Formula; Symmetry; System; Theory; Remark; ²⁷Al CQ [MHz]; Spin density integrated over the atom's Voronoi cell [electrons]
α-Al2O3; R-3c; interstitial Ir, charge -2, spin 1/2, about C1 symmetry, nucleus: Al with 5 O at 1.80 to 2.20 Å, 2.29 Å from the atom with the most spin; PBEsol on HSE06 geometries; a lower, rearranged state exists; -15.1; 0.017
wurtzite AlN; P6₃mc; C atom occupying a N lattice site paired with a Mg atom occupying an Al lattice site, charge 0, spin 1, about Cs symmetry, nucleus: Al with 3 N at 1.85 to 1.88 Å and 1 C at 2.01 Å, 2.01 Å from the atom with the most spin, mean of 2 alike; PBEsol on HSE06 geometries; the ground state is unsure; 7.54; 0.055